Calculated properties

Crystal, Space group, System, measured, Functional, Remark, Result
rock-salt MnO, Fm-3m, -, -, r2SCAN with spin–orbit coupling, -, μ_orb of Mn (spins ∥ [1 1 −1]) 0.003 Bohr magnetons; μ_orb of Mn (spins ∥ [1 −1 0]) 0.002 Bohr magnetons
Co5IrPt6, Immm, 193Ir nuclear gamma resonance (NGR) spectrum, -, r2SCAN, -, quadrupole splitting (QS) at the Ir site 0.90 mm/s; main component V_zz of the EFG tensor at Ir 5.61 ×10²¹ V/m²; asymmetry parameter η of the Ir EFG tensor 0.49
Cs2IrCl6, Fm-3m, -, -, r2SCAN+rVV10, -, valence-band separation E_v1 − E_v2 within the VBM spin channel 0.11 eV
Ti2Ni2GaBi, I-42d, -, -, r2SCAN, -, effective mass of the hole polaron 1.4 m₀
tetragonal KBH4, -, "B self-interstitial (B_i), chemical potentials set by the host's decomposition products", -, r2SCAN with HSE06 band edges, further charges may be stable, "defect formation energy ΔH_D,q (q = +3, E_F = E_V) -3.34 eV; defect formation energy ΔH_D,q (q = +2, E_F = E_V) -1.91 eV; defect formation energy ΔH_D,q (q = +1, E_F = E_V) -1.10 eV; defect formation energy ΔH_D,q (q = 0, E_F = E_V) 2.95 eV; defect formation energy ΔH_D,q (q = -1, E_F = E_V) 7.78 eV"
RuTe2, Pa-3, Te vacancy, -, HSE06, -, double donor level (2+/+) above E_v 0.32 eV; double donor level (2+/+) below E_c 0.42 eV; donor level (+/0) above E_v 0.53 eV; donor level (+/0) below E_c 0.20 eV
Y2Ni15Ga2, R-3m, -, -, r2SCAN with spin–orbit coupling, -, magnetocrystalline anisotropy coefficient 0.13 MJ/m³; magnetic anisotropy energy (MAE) 0.013 meV per magnetic atom; magnetocrystalline anisotropy field μ₀H_A 1.1 T; magnetic hardness parameter κ 1.35; theoretical maximum energy product 18 kJ/m³
Fe4Ir2AlSi, P-4m2, -, -, r2SCAN with spin–orbit coupling, -, magnetocrystalline anisotropy coefficient 0.013 MJ/m³; magnetic anisotropy energy (MAE) 0.0021 meV per magnetic atom
Pd5Cu5Au2, C2/m, 197Au Mössbauer spectrum, -, r2SCAN, -, quadrupole splitting (QS) at the Au site -0.83 mm/s; main component V_zz of the EFG tensor at Au -6.90 ×10²¹ V/m²; asymmetry parameter η of the Au EFG tensor 0.91
Pd3Pt, Cmmm, -, -, r2SCAN with spin–orbit coupling, -, Pt orbital moment for magnetization along the a axis 0.153 Bohr magnetons; Pt orbital moment for magnetization along the b axis 0.150 Bohr magnetons
C9H11N3S2, P-1, -, -, r2SCAN+rVV10 shifted to the HSE06 gap, -, theoretical energy difference ΔE (absorption onset minus band gap) 0.16 eV
MgCu2, Fd-3m, -, C44 = 42.3 GPa, r2SCAN+rVV10, -, C33 151 GPa; C44 50.1 GPa; C66 50.1 GPa
SrB2O4, Pbcn, evaluated at temperature T = 300 K, -, r2SCAN, -, lattice thermal conductivity along the a axis 3.4 W m⁻¹ K⁻¹; lattice thermal conductivity along [010] 11 W m⁻¹ K⁻¹; lattice part of the thermal conductivity along c 2.7 W m⁻¹ K⁻¹
baryte (BaSO4), -, evaluated at temperature T = 300 K, -, r2SCAN, -, a-axis κ_ph within one 100 nm crystallite 1.1 W m⁻¹ K⁻¹; κ_L ∥ b (within one 100 nm grain) 0.98 W m⁻¹ K⁻¹; phonon thermal conductivity in the c direction inside one 100 nm grain 0.88 W m⁻¹ K⁻¹
Ba2LaTaO6, P21/c, "La on the Ta site (La_Ta), in the growth regime where the defect forms most readily", -, r2SCAN with HSE06 band edges, further charges may be stable, defect formation energy at mid-gap 0.57 eV
Ti5Mn4Ir, P4/mmm, 193Ir nuclear gamma resonance (NGR) spectrum, -, r2SCAN, -, quadrupole splitting (QS) at the Ir site -1.63 mm/s; main component V_zz of the EFG tensor at Ir -10.6 ×10²¹ V/m²; asymmetry parameter η of the Ir EFG tensor 0.00